Computed values

ωB97X-D3(BJ) predicts that an intermediate of the gas-phase ligand exchange TiF4 + Al(N(CH3)2)3 → Ti(N(CH3)2)F3 + Al(N(CH3)2)2F (singlet state, old and new bonds both present) has a Al-F distance (bond that the reaction forms) of 1.78 Å and a Al-F Mayer bond order (bond that the reaction forms) of 0.72.
ωB97X-D3(BJ) predicts that an intermediate in the gas-phase ligand metathesis ZrF4 + AlH3 → ZrHF3 + AlH2F (singlet state, old and new bonds both present) has a Al-F distance (bond that the reaction forms) of 1.81 Å and a Al-F Mayer bond order (bond that the reaction forms) of 0.60.
ωB97X-D3(BJ) predicts that gaseous AlF(NH2)2 (name: diamidofluoroaluminium) has a Al-F distance of 1.658 Å, a Al-N distance (center to ligand) of 1.762 Å, a F-Al-N angle of 118 degrees and a N-Al-N angle of 124 degrees.
ωB97X-D3(BJ) predicts that AlF3 + HCl → AlClF2 + HF (gas-phase protonolysis) has a Al-F distance (reacting bond in the first reactant) of 1.64 Å, a Al-F Mayer bond order (reacting bond in the first reactant) of 1.15, a Hirshfeld charge on the Al in the first reactant of 0.86 e, a H-Cl distance (reacting bond in the second reactant) of 1.28 Å and a H-Cl Mayer bond order (reacting bond in the second reactant) of 0.99.
ωB97X-D3(BJ) predicts that the prereaction complex for the ligand exchange IrF6(g) + AlH(CH3)2(g) → IrHF5(g) + Al(CH3)2F(g) (spin-3/2 state) has a Al-F distance (bond that the reaction forms) of 1.88 Å and a Al-F Mayer bond order (bond that the reaction forms) of 0.54.
ωB97X-D3(BJ) predicts that the prereaction complex for the ligand exchange SiF4(g) + AlCl3(g) → SiClF3(g) + AlCl2F(g) (multiplicity = 1) has a Al-F distance (bond that the reaction forms) of 2.05 Å and a Al-F Mayer bond order (bond that the reaction forms) of 0.30.
ωB97X-D3(BJ) predicts that the gas-phase insertion reaction of SiCl2 with AlF3 giving Al(SiCl2F)F2 has a Al-F distance (broken bond, in the product) of 3.35 Å, a Al-F Mayer bond order (broken bond, in the product) of 0.02, a Al-Si distance (new bond in the product) of 2.42 Å, a Al-Si Mayer bond order (new bond in the product) of 0.90, a Si-F distance (new bond in the product) of 1.59 Å and a Si-F Mayer bond order (new bond in the product) of 1.15.
PBE0-D3(BJ) predicts that gaseous AlF(OH)2 has a Al-F distance (centre to ligand) of 1.642 Å, a Al-O distance (centre to ligand) of 1.682 Å, an intrinsic atomic orbital charge on the central Al of 1.62 e and a Bader charge on the central Al of 2.54 e.
B3LYP-D4/C-PCM gives the first transition state in the aqueous cleavage of the Al-F bond of [AlF(H2O)4-F]⁺ by F⁻ (3 further explicit waters, etchant at 1 mol/L, a path on which the metal first binds the new group; at this point: Al-F forms) a Al-F distance (bond to the leaving group) of 1.721 Å, a magnitude of the imaginary frequency of 116 cm-1, a Al-F distance (forming bond) of 2.786 Å and an angle between the forming bond and the bond to the leaving group of 177 degrees.
ωB97X-D3(BJ) gives an intermediate in the gas-phase ligand metathesis TiF4 + Al(CH3)2Cl → TiClF3 + Al(CH3)2F (singlet state, old and new bonds both present) a Al-F distance (bond that the reaction forms) of 1.80 Å and a Al-F Mayer bond order (bond that the reaction forms) of 0.59.
ωB97X-D3(BJ) gives the prereaction complex for the ligand exchange IrF6(g) + Al(CH3)3(g) → Ir(CH3)F5(g) + Al(CH3)2F(g) (spin-3/2 state) a Al-F distance (bond that the reaction forms) of 1.78 Å and a Al-F Mayer bond order (bond that the reaction forms) of 0.64.
ωB97X-V predicts that the transition structure for formation of MoF5I and AlFI2 via gas-phase ligand exchange of MoF6 with AlI3 (singlet pathway, elementary step 2 of 2) has a Al-F distance (bond that the reaction forms) of 1.66 Å and a Al-F Mayer bond order (bond that the reaction forms) of 1.05.
ωB97X-D3(BJ) predicts that the gas-phase insertion reaction of SiH2 with AlF3 giving Al(SiH2F)F2 has a Al-F distance (broken bond, in the product) of 3.33 Å, a Al-F Mayer bond order (broken bond, in the product) of 0.02, a Al-Si distance (new bond in the product) of 2.43 Å, a Al-Si Mayer bond order (new bond in the product) of 0.95, a Si-F distance (new bond in the product) of 1.61 Å and a Si-F Mayer bond order (new bond in the product) of 1.06.
ωB97X-D3(BJ) gives the complex of Rh(CH3)F5 with Al(CH3)2F formed when RhF6 and Al(CH3)3 exchange ligands in the gas phase (spin-3/2 state) a Al-F distance (bond that the reaction forms) of 1.67 Å and a Al-F Mayer bond order (bond that the reaction forms) of 1.08.
ωB97X-D3(BJ) gives the prereaction complex for the ligand exchange MoO2F2(g) + Al(C2H5)3(g) → MoO2(C2H5)F(g) + Al(C2H5)2F(g) (multiplicity = 1) a Al-F distance (bond that the reaction forms) of 3.59 Å and a Al-F Mayer bond order (bond that the reaction forms) of 0.00.
ωB97X-D3(BJ) predicts that the transition state of the gas-phase ligand exchange MoF6 + Al(N(CH3)2)3 → Mo(N(CH3)2)F5 + Al(N(CH3)2)2F (singlet pathway, elementary step 2 of 2) has a Al-F distance (bond that the reaction forms) of 1.69 Å and a Al-F Mayer bond order (bond that the reaction forms) of 0.96.
ωB97X-D3(BJ) predicts that the gas-phase AlF3 + SiCl3 → AlF2 + SiCl3F abstraction transition state (doublet PES) has a Al-F distance (breaking bond) of 1.96 Å, a Al-F Mayer bond order (breaking bond) of 0.40, a Si-F distance (forming bond) of 1.70 Å and a Si-F Mayer bond order (forming bond) of 0.79.
ωB97X-V predicts that the prereaction complex for the ligand exchange MoF5(g) + Al(CH3)2Cl(g) → MoClF4(g) + Al(CH3)2F(g) (spin doublet) has a Al-F distance (bond that the reaction forms) of 1.71 Å and a Al-F Mayer bond order (bond that the reaction forms) of 0.80.